| compound | functional | remark | result |
|---|---|---|---|
| a-Sb–Te–S (5 at.% Sb, 22 at.% Te and 73 at.% S) | r2SCAN+rVV10 | a learned potential made the glass | mean Born charge (S) -0.53 e; mean Born charge (Sb) 2.82 e; mean Born charge (Te) 1.15 e |
| a-ZnSiOx (Zn:Si = 70:30) | r2SCAN+rVV10 | a learned potential made the glass | mean Born charge (O) -1.85 e; mean Born charge (Si) 3.19 e; mean Born charge (Zn) 2.07 e |
| a-AlZrOx (Al:Zr = 72:28) | r2SCAN+rVV10 | a learned potential made the glass | mean Born charge (Al) 2.87 e; mean Born charge (O) -2.07 e; mean Born charge (Zr) 4.72 e |
| a-TiTaNbOx (Ti:Ta:Nb = 37:33:30) | r2SCAN+rVV10 | a learned potential made the glass | mean Born charge (Nb) 6.24 e; mean Born charge (O) -2.56 e; mean Born charge (Ta) 6.51 e; mean Born charge (Ti) 5.20 e |
| amorphous Si43N31H26 at 1.986 g/cm³ | r2SCAN+rVV10 | a learned potential made the glass | mean Born charge (H) -0.31 e; mean Born charge (N) -2.52 e; mean Born charge (Si) 2.00 e |
| a-SiPCaOx (Si:P:Ca = 70:16:14) | r2SCAN+rVV10 | a learned potential made the glass; the cells have voids | mean Born charge (Ca) 2.34 e; mean Born charge (O) -1.62 e; mean Born charge (P) 3.37 e; mean Born charge (Si) 3.26 e |
| amorphous zirconium lanthanum oxide (La/(Zr+La) = 0.22) | r2SCAN+rVV10 | a learned potential made the glass | mean Born charge (La) 4.33 e; mean Born charge (O) -2.60 e; mean Born charge (Zr) 5.09 e |
| a-Al-Mg-Si-B-O-N (cation ratio Al:Mg:Si:B = 43:23:18:16, N/(N+O) = 0.47) | r2SCAN+rVV10 | a learned potential made the glass | mean Born charge (Al) 2.64 e; mean Born charge (B) 1.84 e; mean Born charge (Mg) 2.05 e; mean Born charge (N) -2.19 e; mean Born charge (O) -1.92 e; mean Born charge (Si) 3.05 e |
| a-Si-B-O-N (cation ratio Si:B = 67:33, N/(N+O) = 0.38) | r2SCAN+rVV10 | a learned potential made the glass | mean Born charge (B) 2.13 e; mean Born charge (N) -2.06 e; mean Born charge (O) -1.75 e; mean Born charge (Si) 3.25 e |
| amorphous Hf55Si34Al11 oxynitride with 50% N | r2SCAN+rVV10 | a learned potential made the glass | mean Born charge (Al) 3.00 e; mean Born charge (Hf) 4.66 e; mean Born charge (N) -2.81 e; mean Born charge (O) -2.38 e; mean Born charge (Si) 3.35 e |
| a-ZrSiAlOx (Zr:Si:Al = 72:21:7) | r2SCAN+rVV10 | a learned potential made the glass | mean Born charge (Al) 3.06 e; mean Born charge (O) -2.34 e; mean Born charge (Si) 3.55 e; mean Born charge (Zr) 5.05 e |
| amorphous Si65Al30Y5 oxynitride with 55% N | r2SCAN+rVV10 | a learned potential made the glass | mean Born charge (Al) 2.78 e; mean Born charge (N) -2.31 e; mean Born charge (O) -1.96 e; mean Born charge (Si) 3.17 e; mean Born charge (Y) 3.68 e |
| amorphous Si90Y10 oxide | r2SCAN+rVV10 | a learned potential made the glass; the cells have voids | mean Born charge (O) -1.67 e; mean Born charge (Si) 3.22 e; mean Born charge (Y) 3.44 e |
| a-Ge–P–Te–Se (15 at.% Ge, 10 at.% P, 35 at.% Te and 40 at.% Se) | r2SCAN+rVV10 | a learned potential made the glass | mean Born charge (Ge) 2.43 e; mean Born charge (P) 0.99 e; mean Born charge (Se) -1.24 e; mean Born charge (Te) 0.10 e |
| a-Si-Al-O-N (cation ratio Si:Al = 55:45, N/(N+O) = 0.38) | r2SCAN+rVV10 | a learned potential made the glass | mean Born charge (Al) 2.77 e; mean Born charge (N) -2.21 e; mean Born charge (O) -1.90 e; mean Born charge (Si) 3.20 e |
| a-GaHfOx (Ga:Hf = 50:50) | r2SCAN+rVV10 | a learned potential made the glass | mean Born charge (Ga) 3.07 e; mean Born charge (Hf) 4.82 e; mean Born charge (O) -2.25 e |
| amorphous P5Se68S27 | r2SCAN+rVV10 | a learned potential made the glass | mean Born charge (P) 1.78 e; mean Born charge (S) -0.41 e; mean Born charge (Se) 0.06 e |
| a-B0.932N0.068:H (27 at.% H, 1.881 g/cc) | r2SCAN+rVV10 | a learned potential made the glass; the alloy has partly unmixed | mean Born charge (B) 0.19 e; mean Born charge (H) -0.14 e; mean Born charge (N) -1.79 e |
| a-HfYTiOx (Hf:Y:Ti = 74:15:11) | r2SCAN+rVV10 | a learned potential made the glass | mean Born charge (Hf) 5.00 e; mean Born charge (O) -2.49 e; mean Born charge (Ti) 4.54 e; mean Born charge (Y) 3.98 e |
| amorphous Zn60Sn32Al8 oxide | r2SCAN+rVV10 | a learned potential made the glass | mean Born charge (Al) 2.79 e; mean Born charge (O) -2.03 e; mean Born charge (Sn) 3.95 e; mean Born charge (Zn) 2.14 e |
| a-LaBaOx (La:Ba = 66:34) | r2SCAN+rVV10 | a learned potential made the glass | mean Born charge (Ba) 2.66 e; mean Born charge (La) 3.90 e; mean Born charge (O) -2.61 e |
| a-AlSiTiOx (Al:Si:Ti = 70:22:8) | r2SCAN+rVV10 | a learned potential made the glass | mean Born charge (Al) 2.83 e; mean Born charge (O) -1.83 e; mean Born charge (Si) 3.26 e; mean Born charge (Ti) 3.86 e |
| an amorphous solid of 25.8% H, 43.4% N, 30.8% Si by atoms, at 2.3 g/cm³ | r2SCAN+rVV10 | a learned potential made the glass | mean Born charge (H) 0.08 e; mean Born charge (N) -2.17 e; mean Born charge (Si) 2.98 e |
| amorphous Si84Al10P6 oxide | r2SCAN+rVV10 | a learned potential made the glass; the cells have voids | mean Born charge (Al) 2.64 e; mean Born charge (O) -1.58 e; mean Born charge (P) 3.47 e; mean Born charge (Si) 3.17 e |
| a-ZrBaHfOx (Zr:Ba:Hf = 52:33:15) | r2SCAN+rVV10 | a learned potential made the glass | mean Born charge (Ba) 2.79 e; mean Born charge (Hf) 4.59 e; mean Born charge (O) -2.47 e; mean Born charge (Zr) 4.82 e |
| amorphous La74Ti26 oxide | r2SCAN+rVV10 | a learned potential made the glass | mean Born charge (La) 4.16 e; mean Born charge (O) -2.56 e; mean Born charge (Ti) 4.26 e |
| amorphous Al70Hf22Si8 oxynitride with 34% N | r2SCAN+rVV10 | a learned potential made the glass | mean Born charge (Al) 2.78 e; mean Born charge (Hf) 4.54 e; mean Born charge (N) -2.49 e; mean Born charge (O) -2.13 e; mean Born charge (Si) 3.17 e |
| a-As–Se–S (26 at.% As, 41 at.% Se and 33 at.% S) | r2SCAN+rVV10 | a learned potential made the glass | mean Born charge (As) 1.82 e; mean Born charge (S) -0.88 e; mean Born charge (Se) -0.44 e |
| a-SiBCaAlOx (Si:B:Ca:Al = 41:23:19:17) | r2SCAN+rVV10 | a learned potential made the glass | mean Born charge (Al) 2.67 e; mean Born charge (B) 2.12 e; mean Born charge (Ca) 2.34 e; mean Born charge (O) -1.65 e; mean Born charge (Si) 3.11 e |
| amorphous gallium silicon oxide (Si/(Ga+Si) = 0.21) | r2SCAN+rVV10 | a learned potential made the glass | mean Born charge (Ga) 2.91 e; mean Born charge (O) -1.86 e; mean Born charge (Si) 3.24 e |
| a-HfLaOx (Hf:La = 51:49) | r2SCAN+rVV10 | a learned potential made the glass | mean Born charge (Hf) 4.78 e; mean Born charge (La) 4.19 e; mean Born charge (O) -2.56 e |
| amorphous Mg39Al37Hf24 oxide | r2SCAN+rVV10 | a learned potential made the glass | mean Born charge (Al) 2.73 e; mean Born charge (Hf) 4.44 e; mean Born charge (Mg) 2.06 e; mean Born charge (O) -2.03 e |